Calculated properties

Calculations on a bilayer of MoSSe (S-Mo-Se from the bottom) on MoSSe (Se-Mo-S from the bottom) sliding from AbA BcB to AbA CaC stacking (at +2% biaxial strain, sites lettered from the bottom, anions in capitals) with HSE06-D3(BJ) on r2SCAN+rVV10 geometries (remark: not checked against measurements) yield a change in the electrostatic potential offset (upper vacuum plateau minus lower) of 128.8 mV and a 2D ferroelectric polarization (half the magnitude of the out-of-plane dipole change per area on switching) of 0.570 pC/m.